{"formula": "wurtzite Al0.75Sc0.25N doped with 16.7% Ga on the cation sites", "case": "0 GPa, one Al28Sc12Ga8N48 quasirandom supercell, spatially uniform +P to −P switching through P6_3/mmc", "xc": "r2SCAN", "remark": "not checked against measurements", "polarization switching barrier [meV per formula unit]": 177.1, "energy of the polarization-reversed state with respect to the starting state, for a fixed dopant arrangement [meV per formula unit]": 4.7}
{"formula": "gas-phase dissociative ionization e⁻ + TaO(OMe)2 → TaO(OMe) + OCH3⁺ (rearranged) + 2 e⁻", "xc": "B2GP-PLYP-D3(BJ)//ωB97X-D3(BJ)", "remark": "not checked against measurements", "thermodynamic energy threshold E_thr at 0 K [eV]": 12.32}
{"formula": "wurtzite Al0.67Sc0.33N with Zn on 18.8% of the cation sites and compensating vacancies on 6.25% of the N sites", "case": "cell and ions relaxed to zero stress, one Al23Sc16Zn9N45 SQS cell, single ferroelectric domain", "xc": "PBEsol", "remark": "not checked against measurements", "piezoelectric stress coefficient e33 [C/m²]": 2.47, "piezoelectric stress coefficient e31 [C/m²]": -0.54, "piezoelectric stress coefficient e15 [C/m²]": -0.16, "e31,f [C/m²]": -2.44}
{"formula": "doubly H-occupied O vacancy in a-InGaZnO4 (quench rate 3×10¹² K/s)", "case": "EF = EC, 8 sampled sites capable of trapping electrons", "xc": "r2SCAN", "remark": "a learned potential made the glass; not checked against measurements", "sites stable in the +2 charge state, as a share of all sites [%]": 100}
{"formula": "amorphous Ga2O3", "case": "O atom (bonded to 3 Ga; 3.29 Å from the defect) at an O vacancy (charge +2; the missing O was bonded to 2 Ga; nearest metals Ga at 2.4 Å, Ga at 2.7 Å, Ga at 3.0 Å, Ga at 3.3 Å and Ga at 3.5 Å)", "xc": "r2SCAN", "remark": "such values missed their lab check; a learned potential made the glass", "C_Q (e²qQ/h) of ¹⁷O [MHz]": 5.79, "quadrupole asymmetry parameter η": 0.26}
{"formula": "H-terminated Al0.25Ga0.75N(0001) apart from the reaction site", "case": "reaction NH3(g) + CH3* → NH2* + CH4(g) (exchange with a surface group; the molecule's H atom bonds to the surface group's C atom, and the rest of the molecule stays on the surface) at a surface Ga atom, three-quarters of the surface atoms H-terminated, an adjacent Ga among them, A = 1.04 nm² per cell", "xc": "transition-state theory on RPBE//r²SCAN+rVV10", "remark": "not checked against measurements; one random arrangement of the alloy", "common logarithm of the barrier-crossing frequency per free site, in s⁻¹, from the gas at 1 Torr and 700 °C": 0.3, "common logarithm of the barrier-crossing frequency per free site, in s⁻¹, from the gas at 1 Torr and 900 °C": 0.6, "common logarithm of the barrier-crossing frequency per free site, in s⁻¹, from the gas at 1 Torr and 1100 °C": 0.9, "log10 of the surface reaction rate constant in s⁻¹, starting from the adsorbed state, at 700 °C": 5.7, "log10 of the surface reaction rate constant in s⁻¹, starting from the adsorbed state, at 900 °C": 7.0, "log10 of the surface reaction rate constant in s⁻¹, starting from the adsorbed state, at 1100 °C": 7.9}
{"formula": "neutral Mg atom interacting with a neutral Ru atom in vacuum", "case": "lowest electronic state found, head-on collision, vs. center-of-mass energy", "xc": "scalar-relativistic LDA", "remark": "not checked against measurements", "classical turning point at 1 eV [Å]": 1.803, "classical turning point at 3 eV [Å]": 1.686, "classical turning point at 10 eV [Å]": 1.472, "classical turning point at 30 eV [Å]": 1.232, "classical turning point at 100 eV [Å]": 0.971, "classical turning point at 300 eV [Å]": 0.729}
{"formula": "cyclo[C(CHC)CHCHCHCH]_ad → CHCHCHC(CH)CHC_ad on the (111) surface of Rh", "xc": "harmonic transition-state theory on optB88-vdW//rev-vdW-DF2", "remark": "the same calculation in rev-vdW-DF2 missed its lab check on barriers", "log10 kf(200 °C) in s⁻¹": -0.1, "log10 kf(300 °C) in s⁻¹": 2.2, "log10 kf(400 °C) in s⁻¹": 3.8, "log10 kb(300 °C) in s⁻¹, backward reaction": 7.7}
{"formula": "neutral Cl atom interacting with a neutral Ir atom in vacuum", "case": "most stable electronic state found, plus sign indicates excess positive charge on the Ir side", "xc": "scalar-relativistic r²SCAN", "dipole moment at a separation of 0.3 Å [D]": -4.56, "dipole moment at a separation of 0.35 Å [D]": -2.98, "dipole moment at a separation of 0.4 Å [D]": -2.37, "dipole moment at a separation of 0.45 Å [D]": -2.11, "dipole moment at a separation of 0.5 Å [D]": -1.73, "dipole moment at a separation of 0.6 Å [D]": -0.45}
{"formula": "gas-phase ion-pair formation e⁻ + Zr(NEt2) → Zr⁻ + NEt2⁺ (rearranged) + e⁻", "xc": "B2GP-PLYP-D3(BJ)//ωB97X-D3(BJ)", "remark": "not checked against measurements; a ground state's spin is unsure; an atom's spin-orbit lowering may be too small", "thermodynamic energy threshold E_thr at 0 K [eV]": 8.38}
{"formula": "zinc-blende GaAs", "sg": "F-43m", "case": "O on As's site, charge 0, spin 1/2, about C3v symmetry, nucleus: As with 4 Ga at 2.45 to 2.48 Å, 8.33 Å from the atom with the most spin, mean of 6 alike", "xc": "HSE06", "remark": "this charge is never the stable one; the isotropic part lacks core polarization; in a test radical the isotropic part was over 25% off the all-electron value", "smallest-magnitude principal value of the ⁷⁵As hyperfine tensor [MHz]": 6.27, "⁷⁵As A-tensor principal value (second largest in magnitude) [MHz]": 6.36, "⁷⁵As principal hyperfine coupling constant of largest magnitude [MHz]": 8.32}
{"formula": "hydrolytic cleavage of the silicon–oxygen bond of the SiO2 model compound Si(OH)3-OSi(OH)3 by H2O in an aqueous medium", "case": "no further explicit waters, etchant at 1 mol/L, associative path", "xc": "ωB97M-V/SMD//B3LYP-D4", "remark": "this method missed its lab check", "activation free energy at 25 °C (largest rise from the reactants or any earlier minimum) [kJ/mol]": 135.2, "log10 of the Eyring rate constant per bond (s⁻¹) in pure water at 25 °C": -10.9}
{"formula": "Hf(OEt)4 adsorbed on α-cristobalite SiO2(101) with 4.9 single silanols per nm²", "case": "molecular adsorbate, areal density 0.61 nm⁻²", "xc": "rev-vdW-DF2//r²SCAN+rVV10", "remark": "the same calculation in r2SCAN+rVV10 missed its lab check; counts from the monomer, though the vapour can be largely dimers; at best metastable, as a reacted form is lower in r2SCAN+rVV10", "energy of adsorption, negative when adsorption is favorable [eV]": -1.32}
{"formula": "beta-Si3N4", "case": "Al–C complex (AlSi–CN), charge +1, spin 1/2, on the N site with 3 Si at a mean 1.73 Å, about C1 symmetry, nucleus: N with 2 Si at 1.71 Å and 1 Al at 1.79 Å, 3.07 Å from the atom with the most spin", "xc": "HSE06", "PAW-sphere p spin population of the atom [electrons]": 0.038}
{"formula": "pristine RuAl(110)", "case": "surface Ru atom (bonded to 6 Al and 4 Ru, and to O of the adsorbate; level with the adsorbate-free surface's top heavy atom) beside intact adsorbed Si(OEt)4, surface coverage 1.00 nm⁻²", "xc": "RPBE ΔSCF on r²SCAN+rVV10 geometries", "remark": "its lab check passed, but had no case like this; its calibration, in a metal, may not carry over; at best metastable, as a reacted form is lower", "Ru 3d5/2 binding energy (referenced to the Fermi level, calibrated to one measured line) [eV]": 278.75}
{"formula": "oxygen interstitial defect in amorphous In-Ga-Zn oxide of metal composition In:Ga:Zn = 2:3:1", "case": "site with a peroxide configuration at q = 0, O–Ga and O–In bonds of 1.89 and 2.37 Å on one O and 1.94 and 2.20 Å on the other, respectively", "xc": "DD-PBE0", "remark": "a learned potential made the glass; not checked against measurements, and a related check on crystals missed; a single hole may be bound too weakly; one site in one model", "effective correlation energy U [eV]": -0.80}